Q: What does r2SCAN+rVV10 give for the reaction SiH3* + H* → SiH4(g) (recombinative desorption) at an adatom and the nearest rest atom (N-SiH3 and Ga-H) on otherwise H-capped (2×2) GaN(0001) bearing adatoms of nitrogen (1.05 nm² surface cell)?
A: The ZPE correction to E_a is -0.03 eV and the zero-point energy correction to the reaction energy to the separated products is -0.06 eV.

Task: estimate the r2SCAN+rVV10 result for the etch step CCl4(g) → CCl3 (on 2 Re) + Cl (on 3 Re), where the CCl3 is held only through its Cl, with no bond from its C to the surface (CCl4 breaking its C-Cl bond) on bare Re(0001) (1.05 nm² cell).
Answer: change in zero-point energy from the adsorbed state to the transition state -0.02 eV, zero-point energy correction to the transition-state energy, relative to the separated reactants -0.03 eV and ZPE correction to the adsorption energy before reaction -0.01 eV

Task: estimate the r2SCAN+rVV10 result for the reaction O-H* + AlMe3 → O-AlMe2* + CH4 (first ligand exchange) on SiO2(101) surface (α-cristobalite) bearing 4.9 OH/nm² as single silanols (1.63 nm² surface cell).
Answer: ΔE_ZPE of the intrinsic activation barrier (adsorbed state → TS) -0.11 eV, zero-point energy correction to the transition-state energy relative to the separated reactants -0.02 eV, ZPE correction to the adsorption energy of the unreacted adsorbed state 0.09 eV and ZPE correction to the reaction energy, separated reactants → separated products 0.06 eV

Q: What does r2SCAN+rVV10 give for the reaction AsH3(g) → AsH2* + H* (dissociative adsorption) at the two atoms of one dimer (bare Si and bare Si) on clean Si(001)-(2×1) surface, ε_xx = ε_yy = +1.5% (2.44 nm² surface cell)?
A: The ΔE_ZPE of the intrinsic activation barrier (adsorbed state → TS) is -0.09 eV, the zero-point energy correction to the transition-state energy relative to the separated reactants is -0.01 eV, the ZPE correction to the adsorption energy of the unreacted adsorbed state is 0.08 eV and the zero-point correction to ΔE_rxn, from the separated reactants to the product is 0.07 eV.